Computed values

With vdW-DF2, we obtain for Fe2 Mn1 in P-3m1 a net moment of 1.68 μB/atom.
With HISS, we obtain for a (111)-oriented surface of Br6 Cs2 Np1 in Fm-3m (12.7 Å film) a net moment of 0.33 μB/atom.
With HSE06 hybrid DFT, we obtain for Co2 Ni3 Pt1 in Amm2 a net moment of 1.14 μB/atom.
Calculations on a (010)-oriented surface of Bi2 F8 Fe1 in C2/m (11.0 Å film) with HSE06 hybrid DFT yield a net moment of 0.36 μB/atom.
Calculations on Ir1 K2 O4 in C2/m with DFT-LDA (remark: doubtful: the smearing may have much effect on the result) yield a net moment of 0.12 μB/atom.
Calculations on Al1 Cr1 N2 Ti4 in P-6m2 with r2SCAN meta-GGA yield a net moment of 0.38 μB/atom.
With EV93, we obtain for a (110)-oriented film of Pt1 Rh8 (about 11 Å thick ({100} on the underlying cubic axes), with Co for the outermost Rh) a net moment of 0.83 μB/atom.
Calculations on a (100)-oriented surface of Cu2 Gd1 Si2 in I4/mmm (4.0 Å film) with PBEsol+SOC yield a net moment of 1.40 μB/atom.